Simulation summary

With r²SCAN+rVV10 with HSE06 band edges, we obtain for rhombohedral LaAlO3(11-20) deposited on cubic BeSe(110) an Ev(LaAlO3) - Ev(BeSe) of -3.32 eV and an Ec(LaAlO3) - Ec(BeSe) of -1.41 eV.
With r²SCAN+rVV10, we obtain for Ag(001) bonded to M′-fergusonite-type YTaO4(−111) an equilibrium interfacial distance d0 of 2.18 Å.
With r²SCAN+rVV10, we obtain for cubic K2SiF6(111) on hexagonal BaNiO3(10-10) a separation work of 0.518 J/m^2, a shortest nearest-neighbor distance across the interface of 2.81 Å and an interface dipole potential step ΔV of 0.100 eV.
Calculations on hexagonal Pt2B(0001) on hexagonal YCu5(0001) with r²SCAN+rVV10 yield a separation work of 4.25 J/m^2, a shortest nearest-neighbor distance across the interface of 2.67 Å and a contact potential of 1.31 eV.
With r²SCAN+rVV10 with HSE06 band edges, we obtain for K(110) on HfO2(100) (polar orthorhombic hafnia structure) a ΦBn of 1.11 eV.
Calculations on cubic Ge(110) on cubic InSb(110) with r²SCAN+rVV10 yield a separation work of 1.17 J/m^2, a shortest nearest-neighbor distance across the interface of 2.59 Å and an interface dipole potential step ΔV of 0.568 eV.
With r²SCAN+rVV10, we obtain for cubic MgAu(110) on tetragonal CuAl2(110), fit 4 a separation work of 1.98 J/m^2, a shortest nearest-neighbor distance across the interface of 2.45 Å and a contact potential of -0.411 eV.
Calculations on Fd-3m Ge(110) on Fd-3m ZnCr2O4(110), fit 2 with r²SCAN+rVV10 with HSE06 band edges yield an Ev(Ge) - Ev(ZnCr2O4) of 2.13 eV and an Ec(Ge) - Ec(ZnCr2O4) of -1.46 eV.
With r²SCAN+rVV10, we obtain for the Ni(100)–single-layer WSSe (S side down) interface an unrelaxed interfacial cleavage energy of 1.52 J/m^2, a monolayer–substrate separation of 2.01 Å, a WF of the contact of 5.05 eV and a vacuum level shift on adding the 2D layer of -1.06 eV.
With HSE, we obtain for Rb2HfTe3O12 (R-3m) a theoretical Eg (direct) of 3.92 eV and a theoretical Eg^SOC of 3.45 eV.
Calculations on Fm-3m PbSe(100) on R-3m CuGaO2(01-12) with r²SCAN+rVV10 with HSE06 band edges yield an Ev(PbSe) - Ev(CuGaO2) of 1.03 eV and an Ec(PbSe) - Ec(CuGaO2) of -1.10 eV.
With r²SCAN+rVV10 with HSE06 band edges, we obtain for monoclinic LaNbO4(110) deposited on monoclinic BiVO4(11-1) an Ev(LaNbO4) - Ev(BiVO4) of -0.855 eV and an Ec(LaNbO4) - Ec(BiVO4) of 1.27 eV.
With r²SCAN+rVV10, we obtain for hexagonal TiSe(10-10) on cubic antiperovskite K3AuO(110) a shortest nearest-neighbor distance across the interface of 3.13 Å and an interface dipole potential step ΔV of 2.19 eV.
Calculations on bilayer TaTe4Br with r²SCAN+rVV10 yield a normal stiffness of 47.3 GPa/nm, a ks of 12.0 GPa/nm and an interlayer gap d_gap (nucleus to nucleus) of 2.15 Å.
Calculations on monoclinic MgV2O6(10-1) deposited on hexagonal WSe2(0001), fit 2 with r²SCAN+rVV10 with HSE06 band edges yield an Ev(MgV2O6) - Ev(WSe2) of -3.35 eV and an Ec(MgV2O6) - Ec(WSe2) of -0.780 eV.
With HSE06 + SOC, we obtain for the junction between InAs0.5625Sb0.4375 and InAs0.6875Sb0.3125, coherently strained to (001)-oriented InAs0.6875Sb0.3125 (remark: a layer has next to no gap) an Ev(InAs0.5625Sb0.4375) - Ev(InAs0.6875Sb0.3125) of 0.0895 eV and a theoretical band gap of InAs0.5625Sb0.4375 of 0.0320 eV.